| Compound | Symmetry | Functional | Result |
|---|---|---|---|
| Cu2InGaTe4 | I-4, #82 | r2SCAN+rVV10 | bulk modulus K 55 GPa |
| Sb3AsTe6 | P21/m | r2SCAN+rVV10 | calculated smallest direct band-gap energy E_g,dir 0.26 eV |